1. K2UBr2Cl4 (space group C2/m): r2SCAN+U magnetic moment per atom 0.2 μB/atom
2. CsYScI6 (space group C2): r2SCAN+rVV10 magnetic moment per atom 0.0 μB/atom